DFT results

| Formula | Space group | System | Method | Result |
|---|---|---|---|---|
| CsLiTlBi | R3m | Ge substituting for Bi, 1 in 8 | PBEsol | substitution energy 1.08 eV |
| RbLiCrO$_4$ | P31c, trigonal | hydrogen dopant on an oxygen site ($\mathrm{H_{O}}$) (5-fold site), substituted fraction x = 1/24 | SCAN+rVV10 | net spin moment of the cell 1 μB; largest spin moment on one atom 0.930 μB |